Task: estimate the rev-vdW-DF2 result for Co_3 cluster on Ge(100)-(2×1) with H on both dimer atoms, one apiece (putative ground state, reactive adsorption included) (remark: the same calculation in r2SCAN+rVV10 missed its lab check; an atom lies within the surface; it reacts with the surface, and a lower structure may well be missing).
Answer: E/atom above the bulk metal 1.50 eV and E_bind per atom, free-atom reference (positive = stable) 3.67 eV

Q: What does r2SCAN give for an O atom (bonded to 2 Ga and 1 Zn; 2.86 Å from the defect) at interstitial H (charge -1; as a hydroxyl; nearest metals Ga at 2.3 Å, Zn at 2.4 Å, Zn at 2.6 Å, Zn at 2.7 Å and Zn at 3.0 Å) in non-crystalline Ga-Zn oxide of metal composition Ga:Zn = 1:2 (remark: such values missed their lab check; a learned potential made the glass; metals trap two of the electrons, and in HSE06 such forms are almost never as stable as charge +1; includes a lasting rearrangement of the glass)?
A: The ¹⁷O C_Q is 5.42 MHz and the η_Q is 0.39.

Q: What does rev-vdW-DF2//r²SCAN+rVV10 give for the removal of one surface atom as AuF3(g) on bare Au(111) following fluorine adsorption, 10.3 × 10¹⁴ cm⁻² F added (cell area 0.87 nm²) (remark: not checked against measurements; a rebuilt layer, which a real surface needn't reach; an upper bound)?
A: The ΔE_rem (minimum over sites found, any ligands supplied by the surface) is 2.72 eV.

Task: estimate the HSE06 ΔSCF on r²SCAN geometries result for a Ga atom (neighbours O at 1.85, 1.89, 1.94 and 2.00 Å; H at 1.63 Å; nearest metal Ga at 3.09 Å; 1.63 Å from the defect) at interstitial H (charge -1; as H on metal; nearest metals Ga at 1.6 Å, Zn at 1.8 Å, Ga at 2.8 Å, Ga at 2.9 Å and Ga at 3.0 Å) in a-InGaZnO (In:Ga:Zn = 1:4:1) (remark: not checked against measurements; a learned potential made the glass; usually not the lowest form at this charge; without the cell's charged background, about 0.2 eV higher per unit of positive charge).
Answer: ΔBE(Ga 2p) relative to the Ga mean in the defect-free film -0.93 eV

Q: What does PBEsol give for Al GB diffusion in fcc Ir (along the Σ3(112)[1-10] STGB) (remark: the same calculation in r2SCAN missed its lab check; may depend on the cell's width)?
A: The E_m of the Al interstitial/interstitialcy along [11-1] is 3.04 eV.

Q: What does r²SCAN+rVV10 give for a single Pt adatom on Si(111), with one H on each top Si atom (remark: the saddle lies beneath the surface)?
A: The transition-state height above the clean surface's topmost atom, for the lowest-barrier hop is -3.98 angstrom.

Q: What does rev-vdW-DF2 give for an ordered monolayer of the phosphonic acid C7H9O3P (R-PO(OH)2 → RPO3H* + H*, R = benzyl, H* on a surface anion) on bare rutile SnO2(110) (4.66 molecules per nm², 2 per cell) (remark: sensitive to the slab's thickness; not every molecule is bonded to the surface; a proton has passed between the heads, so the equation gives their average form)?
A: The mean number of surface anchoring bonds is 1 per molecule and the average length of the bonds between the molecule's oxygen and surface tin is 2.08 angstrom.

Q: What does harmonic transition-state theory on RPBE//rev-vdW-DF2 give for the reaction SiBr* → Br* + Si* on Si-terminated Mo5Si3(110)?
A: The log10(k_f/s⁻¹) at 200 °C is 2.0, the log10(k_f/s⁻¹) at 300 °C is 3.9, the log10(k_f/s⁻¹) at 400 °C is 5.2 and the log10 of the reverse reaction rate per site in s⁻¹ at unit coverages and 300 °C is 3.1.

Q: What does HSE06 at r²SCAN's lattice give for a N atom occupying a P lattice site neighboring a Cd atom occupying an In lattice site in zinc blende indium phosphide (charge -1, C3v symmetry, local vibrational mode: the highest of 2, 2-fold degenerate)?
A: The harmonic mode frequency ω (64-site supercell, Brillouin zone sampled at one point) is 484 cm^-1.

Q: What does rev-vdW-DF2 give for the H adatom on Ru(10-11) (H coverage 15.1 atoms/nm² (10 per cell), most weakly bound adatom at its most stable site, the rest staying adsorbed)?
A: The maximum host displacement Δr_max due to all H atoms in the cell is 0.06 angstrom and the host-lattice strain energy per cell due to all H atoms is 0.17 eV.

Q: What does r²SCAN+rVV10//rev-vdW-DF2 give for OCFO(ads) → CO2(ads) + F(ads) on the Cu(111) surface (remark: not checked against measurements)?
A: The reaction energy at infinite separation of the adsorbed species is -0.10 eV.

Q: What does PBEsol on HSE06 geometries give for a Zr atom occupying an Al lattice site neighboring a Zn atom occupying an Al lattice site in wurtzite aluminum nitride (charge -1, spin 1/2, about Cs symmetry, nucleus: Al with 4 N at 1.84 to 1.90 Å, 3.26 Å from the atom with the most spin, mean of 2 alike)?
A: The spin density integrated over the atom's Voronoi cell is 0.009 electrons.

Task: estimate the r2SCAN result for a Mg atom occupying a Si lattice site neighboring a B atom occupying a C lattice site in 4H-silicon carbide (on the quasi-cubic site of C and the quasi-cubic site of Si, net spin 1 μB at charge +2 and 2 μB at charge +1) (remark: it has rearranged away from the named sites; one charge is never the lowest (negative U); the same atoms are lower as another defect).
Answer: total mass-weighted distortion ΔQ (+2/+1) 1.32 amu^½ Å and ΔR_max between charge states +2 and +1 0.14 angstrom

Q: What does PBEsol ΔSCF on HSE06 geometries give for an N atom (bonded to 3 Si at 1.75 to 1.78 Å; 2.4 Å from the defect's centre; 1.7 Å into the amorphous Si3N4 from the interface) at an N vacancy (charge +1; 1.6 Å into the amorphous Si3N4 from the interface) in a stack of Si3N4/Si(001) stack (remark: atoms' shifts narrowly missed their lab check; one small model of the interface)?
A: The N 1s binding energy shift with respect to the same atom without the defect is 0.40 eV, the N 1s core-level shift in the initial-state approximation, with respect to the same atom in the absence of the defect is 0.58 eV and the N 1s chemical shift due to final-state effects, relative to the same atom in the defect-free system is -0.18 eV.

Task: estimate the PBEsol on rescaled r²SCAN geometries result for a free-standing 4.71 nm thick (010) film of ZrSi2 (Cmcm) (31 atomic layers, both faces Si-terminated and cut 2.14 Å above the next Zr layer, 300 K, current along [100]) (remark: not checked against measurements).
Answer: width-normalized ballistic conductance at ΔE_F = -0.2 eV 19.3 G₀/nm, width-normalized ballistic conductance at ΔE_F = -0.1 eV 19.1 G₀/nm, width-normalized ballistic conductance at ΔE_F = +0.1 eV 21.1 G₀/nm and width-normalized ballistic conductance at ΔE_F = +0.2 eV 24.1 G₀/nm

Q: What does LDA on r²SCAN+rVV10 geometries give for a shorted capacitor of polar (Pca21) Hf0.5Zr0.5O2 (001) between RuAl(110) electrodes (10 cation planes thick, ordered alloy, CsCl-type RuAl strained to fit the film, abrupt single-domain model, polarization counted from cubic fluorite) (remark: the same calculation in r2SCAN+rVV10 missed its lab check; includes any change in the interface's bonding)?
A: The switching-induced shift of the electron injection barrier (P away from minus toward the electrode) is -0.05 eV.